{"formula": "N adatom on a bare Cu(100) slab", "case": "adsorbate loading of 0.99 per nm²", "xc": "vdW-DF2", "shortest N-Cu bond length between adsorbate and surface [Å]": 1.97}